Simulation summary

| formula | space group | system | functional | magnetic moment [μB per atom] |
|---|---|---|---|---|
| CoRuMo2Ta4 | R-3m | under biaxial strain of +1% in the (0001) plane | PBEsol | 0.1 |
| TaVS5 | Pm | - | PBE | 0.0 |